Simulation summary

Task: estimate the r²SCAN+rVV10 result for a (100) superlattice of rutile TiO2 and SnO2 (3 and 3 cation planes in turn, stress-free, space group P2) (remark: not checked against measurements).
Answer: computed energy band gap 2.51 eV

Q: What does r²SCAN on r²SCAN+rVV10 geometries give for a free-standing α-Al2O3(0001) thin film (corundum, R-3c, 6 cation layers) (indexed with a = 4.8 Å, b = 4.8 Å, c = 13.0 Å, no adsorbates) (remark: not checked against measurements)?
A: The specific surface energy (mean of both faces) is 1.92 J/m^2, the energy relative to the bulk α (corundum, R-3c) phase is 390.0 meV per cation and the absolute vacuum-level difference between the two surfaces is 0.01 eV.

Task: estimate the optB88-vdW//rev-vdW-DF2 result for the rhodium (111) surface with adsorbed NH2 (cell cross-section 1.01 nm^2).
Answer: average formation energy per adsorbed species at 1.0 per square nanometre, relative to NH3 and H2 in the gas phase -0.48 eV, average formation energy per adsorbed species at 4.0 per square nanometre, relative to NH3 and H2 in the gas phase -0.41 eV, average formation energy per adsorbed species at 6.0 per square nanometre, relative to NH3 and H2 in the gas phase -0.34 eV, average formation energy per adsorbed species at 7.9 per square nanometre, relative to NH3 and H2 in the gas phase -0.30 eV and average formation energy per adsorbed species at 11.9 per square nanometre, relative to NH3 and H2 in the gas phase 0.07 eV

Q: What does DFT-r2SCAN give for TiAl (P4/mmm) (L10 structure, in tension along [001], other stresses relaxed)?
A: The initial modulus of elasticity is 130 GPa.

Task: estimate the CCSD(T)//ωB97X-D3(BJ) result for dissociative electron ionisation of an isolated GeHI2 molecule into GeHI⁺, atomic iodine and 2 outgoing electrons (remark: not checked against measurements).
Answer: thermodynamic threshold energy at 0 K 10.28 eV

Task: estimate the DFT-PBEsol result for bcc Mo Σ5 (210)[001] symmetrical tilt grain boundary with F impurity (A = 0.89 nm² per solute) (remark: the same calculation in r2SCAN missed its lab check).
Answer: solute segregation energy to the lowest-energy site from a substitutional site in bulk Mo (negative if bound) -2.51 eV

Task: estimate the DFT (LDA) result for wurtzite GaN doped with 16.7% Y on the cation sites ((0001) film, -3% biaxial strain, one Ga40Y8N48 SQS, single-domain) (remark: the same calculation in r2SCAN+rVV10 missed its lab check).
Answer: piezoelectric strain coefficient d33,f of a clamped thin film, normal to the film plane 2.05 pm/V

Q: What does DFT (LDA) give for a (001) SrTiO3/LaAlO3 perovskite SL (3/1 periodicity in cation planes, stress-free P4bm structure, pseudocubic frame with a ≤ b) (remark: the same calculation in r2SCAN+rVV10 missed its lab check; omits the quantum motion that keeps real SrTiO3 non-polar)?
A: The soft-mode frequency (E ∥ a) is 128 cm^-1, the soft-mode frequency (E ∥ b) is 128 cm^-1, the soft phonon frequency for polarization along c is 142 cm^-1, the soft-mode fraction of the ionic dielectric constant along a is 0.19, the soft-mode fraction of the ionic dielectric constant along b is 0.19 and the soft-mode fraction of the ionic dielectric constant along c is 0.23.

Q: What does rev-vdW-DF2 give for an AbA BcB-stacked parallel heterobilayer of MoSe2 atop WSe2 (sites lettered from the bottom, anions in capitals, strained to a common lattice, doped by two symmetric gates, carriers at 300 K, atoms held fixed, steps are vacuum above minus below, each extrapolated to the plane midway between the outermost atoms) (remark: the same calculation in r2SCAN+rVV10 missed its lab check)?
A: The Δφ (3×10¹³ holes/cm²) is -120.9 mV, the Δφ (1×10¹³ holes/cm²) is -102.9 mV, the Δφ (0.3×10¹³ holes/cm²) is -96.9 mV, the potential step at zero carrier density is -94.2 mV, the ΔV at n_e = 0.3×10¹³ cm⁻² is -102.6 mV and the ΔV at n_e = 1×10¹³ cm⁻² is -119.8 mV.

Q: What does harmonic transition-state theory on rev-vdW-DF2 give for the reaction CH3C* → CH3* + C* on Ru(10-11) (remark: this method missed its lab check on barriers)?
A: The decadic logarithm of the forward rate coefficient in s⁻¹ at 200 °C is -0.3, the decadic logarithm of the forward rate coefficient in s⁻¹ at 300 °C is 2.0, the decadic logarithm of the forward rate coefficient in s⁻¹ at 400 °C is 3.7 and the log10 of the site-normalized backward rate constant in s⁻¹ at unit coverages, 300 °C is 0.5.

Q: What does DLPNO-CCSD(T)/CBS//B3LYP-D4 plus ωB97M-V/SMD solvation give for the aqueous cleavage of the Al-O bond of [C2H8AlO8]⁺ (SMILES O=C1[O][Al+:1](<-[OH2])(<-[OH2])(<-[OH2])(<-[OH2:2])[O]C1=O, between its mapped atoms) by water (model with 3 extra explicit waters, water-for-water substitution in pure water) (remark: this method missed its lab check; ωB97M-V's barriers on metals are below measured ones)?
A: The Gibbs free energy of activation ΔG‡ at 25 °C for the greatest climb from the reactants or any previously reached minimum is 37.3 kJ/mol and the log10(k_Eyring/s⁻¹) per bond at 25 °C in pure water is 6.3.

Task: estimate the scalar-relativistic Hartree-Fock result for an isolated neutral Ar–Tl atom pair (ΔE = E_pair − ΣE_atom, lowest electronic state identified) (remark: not checked against measurements; lacks spin-orbit coupling, which matters here).
Answer: two-body interaction energy at 2.8 Å separation 0.496 eV, two-body interaction energy at 3 Å separation 0.275 eV and two-body interaction energy at 3.25 Å separation 0.130 eV

Q: What does RPBE + dilute-defect thermodynamics give for Si on Ti's site in Ti5Si3 (P63/mcm) (site of multiplicity 4 and symmetry 3.2) (remark: not checked against measurements)?
A: The apparent defect formation energy at 300 °C, stoichiometric composition is 3.27 eV, the effective formation energy at 300 °C with 0.2 at.% excess Si is 0.93 eV and the effective formation energy at 300 °C with 0.2 at.% excess Ti is 4.74 eV.

Task: estimate the DFT-r2SCAN result for an O atom (neighbours Ga at 1.89 Å (which has 5 O), In at 2.11 Å (6 O), In at 2.14 Å (5 O); 2.81 Å from the defect) at an O vacancy holding one H (charge -1; as H on metal; the missing O was bonded to 1 In and 2 Ga; nearest metals Ga at 1.9 Å, In at 2.0 Å, Ga at 2.4 Å, Ga at 3.4 Å and Ga at 3.6 Å) in amorphous oxide of In and Ga in the atomic ratio 1:5 (remark: not checked against measurements; a learned potential made the glass; metals trap two of the electrons, and in HSE06 such forms are almost never as stable as charge +1; without the cell's charged background, about 0.2 eV higher per unit of positive charge; with the core hole its sign may differ).
Answer: initial-state oxygen 1s core-electron binding energy minus its mean value in the film without defects -0.42 eV and initial-state oxygen 1s core-electron binding energy minus that of the same atom without the defect -0.79 eV

Task: estimate the CCSD(T)//ωB97X-D3(BJ) result for gaseous TiF2Cl (name: chlorodifluorotitanium) (remark: not checked against measurements; a large triples correction).
Answer: IE_ad 9.25 eV

Q: What does r²SCAN-D4//PBE0-D3(BJ) give for the gas-phase reaction InH2(SH) → InH + H2S (remark: not checked against measurements)?
A: The single-step barrier height in enthalpy at 298 K is 174.5 kJ/mol.

Task: estimate the DD-r²SCAN result for interstitial Li in α-quartz SiO2 (P3221) (net spin 0 μB at charge +1 and 1 μB at charge 0) (remark: one charge is never the lowest (negative U); from an extrapolated curve; such values missed their lab check).
Answer: reorganisation energy λ for q = 0, starting at the q = +1 equilibrium geometry 3.14 eV and Huang–Rhys factor in charge state 0, starting from the geometry of charge state +1 77

Q: What does PBEsol ΔSCF on r²SCAN+rVV10 geometries give for an F atom (in F5Mo; bonded to Mo, and to 2 Co of the surface; one of 2 alike) of the adsorbed product of the step MoF6 → MoF5* + F* on clean Co(0001) (at a coverage of 1.19/nm²) (remark: not checked against measurements; the product may have lower forms)?
A: The ΔBE(F 1s) vs. F bonded to Mo in MoF6(g) (adsorbate-free surface work function Φ added) is -4.18 eV.

Task: estimate the DFT-HSE06 result for O on S's site in free-standing monolayer WSSe (Janus 2H) (remark: such sites, shapes and spins missed their lab check).
Answer: net spin magnetic moment (q = 0) 0.0 μB, d(O–W) to the nearest neighbour at q = 0 2.06 Å and Bader net charge on oxygen in charge state 0 -1.15 e

Task: estimate the LAK ΔSCF on r²SCAN geometries result for a Ga atom (neighbours O at 1.88, 1.91, 1.91, 1.93 and 1.94 Å; nearest metal Ga at 2.92 Å) in amorphous oxide of In and Ga in the atomic ratio 1:1 (pristine, quenched model 3) (remark: not checked against measurements; a learned potential made the glass).
Answer: Ga 2p BE shift vs. mean Ga BE of the defect-free film -0.03 eV

Task: estimate the DFT-r2SCAN result for an O atom (bonded to 1 In, 1 Ga and 2 Zn; 3.44 Å from the defect) at an O vacancy (charge +2; the missing O was bonded to 2 Ga and 1 Zn; nearest metals Ga at 1.9 Å, Zn at 1.9 Å, Ga at 2.0 Å, Zn at 3.2 Å and Zn at 3.3 Å) in amorphous InGaZnO4 (cooled at 3 K/ps) (remark: such values missed their lab check; a learned potential made the glass).
Answer: oxygen-17 quadrupolar coupling C_Q 2.69 MHz and electric field gradient asymmetry parameter 0.89

Q: What does CCSD(T)//ωB97X-D3(BJ) give for gaseous 1-C4H8 (name: 1-butene)?
A: The first vertical ionization energy is 9.92 eV and the IE_ad is 9.55 eV.

Q: What does DFT-PBEsol give for Mg incorporated on the Ta sublattice next to a Ta vacancy (Mg_Ta–V_Ta) in θ-TaN (P-6m2, No. 187) (lowest-energy state along the hop path) (remark: not checked against measurements)?
A: The minimum principal component of the elastic dipole tensor (positive = expansive) is -27.4 eV, the median of the three elastic dipole tensor eigenvalues (positive when the crystal tends to expand) is -2.2 eV and the largest eigenvalue of the defect force-dipole tensor (positive when the defect expands the lattice) is -0.8 eV.

Q: What does ωB97M-V/SMD//B3LYP-D4 give for the solution-phase reaction HF + GeCl3(OGeH3) → GeFCl3 + GeH3(OH) (solvent: water) (1 M undissociated species in pure water, implicit solvent only) (remark: checked against only a few measurements; the continuum hydrates HF too weakly)?
A: The change in Gibbs energy on reaction at 25 °C is -0.8 kJ/mol and the electronic energy of reaction is 4.7 kJ/mol.

Q: What does r²SCAN+rVV10 give for a surface Ir atom (bonded to 9 Ir, and to Si of the adsorbate; 0.1 Å above the adsorbate-free surface's top heavy atom) beside intact adsorbed SiHCl3 on clean Ir(111) (at a coverage of 0.98/nm²) (remark: partly dissociated, with a bond stretched by over 18%; at best metastable, as a reacted form is lower)?
A: The Ir-Ir bond length (min) is 2.70 Å, the longest Ir-Ir bond distance is 2.78 Å and the substrate–adsorbate bond distance d(Ir–Si) is 2.30 Å.

Task: estimate the ωB97M-V//ωB97X-D3(BJ) result for the electron-attachment-induced fragmentation of vapor-phase AlCl2(OSiH3) into AlCl(OSiH3)⁻ and neutral Cl (remark: not checked against measurements).
Answer: thermodynamic threshold energy at 0 K 2.83 eV

Q: What does DFT-r2SCAN give for Ca on Al's site in wurtzite AlN (P63mc) (charge -1)?
A: The Ca self-force constant along the softest principal axis is 14.8 eV/Å², the on-site force constant of Ca along the intermediate principal axis is 18.0 eV/Å² and the on-site force constant of Ca along the stiffest direction is 18.0 eV/Å².

Q: What does DFT-HSE06 give for a Ga atom (bonded to 4 O at 1.81 to 1.87 Å; 1.0 Å into the amorphous In3GaZn2O8 from the interface) in a stack of a-HfO2/a-In3GaZn2O8 stack (remark: one small model of the interface)?
A: The ground-state intrinsic atomic orbital (IAO) charge on the gallium atom is 1.03 e.

Q: What does r²SCAN+rVV10 give for the etch step (*Si)GeI3 + HF(g) → *SiH + GeI3F(g) (HF breaking the last Ge-Si back bond) on (111) surface of silicon with one H atop every top-layer Si atom (1.15 nm^2 surface supercell)?
A: The interatomic Ge-F distance in the activated complex (bond made by the reaction) is 2.01 Å, the interatomic Si-H distance in the activated complex (bond made by the reaction) is 1.73 Å, the interatomic F-H distance in the activated complex (bond cleaved by the reaction) is 1.31 Å, the interatomic Ge-Si distance in the activated complex (bond cleaved by the reaction) is 3.02 Å and the lower-bound estimate of the imaginary harmonic frequency at the transition state is 1080 cm^-1.

Q: What does ωB97M(2)//PBE0-D3(BJ) give for the gas-phase reaction Hf(MeCp)(NH2)3 → Hf(MeCp)(NH2)2 + NH2 (remark: not checked against measurements)?
A: The bond dissociation enthalpy at 298 K is 429.8 kJ/mol.

Q: What does optB88-vdW//rev-vdW-DF2 give for the reaction Ru(EtCp)2(g) + 1/3 Si3H8(g) → RuSi(s) + 2 cyclo[C(CHCH3)CHCHCHCH](g) + 7/3 H2(g) (remark: this method missed its lab check, putting depositions too far uphill)?
A: The reaction energy (electronic) is 1.10 eV, the Δ_rG at 200 °C, p_i = 1 bar for every gas is -1.32 eV, the Δ_rG at 300 °C, p_i = 1 bar for every gas is -1.75 eV and the Δ_rG at 400 °C, p_i = 1 bar for every gas is -2.18 eV.

Q: What does PBEsol on rescaled r²SCAN geometries give for a free-standing 1.34 nm diameter [110] nanowire of NiSi2 (Fm-3m) (41 atoms per repeat, as Ni14Si27)?
A: The electronic density of states at the Fermi energy, N(E_F) is 0.212 states/(eV atom).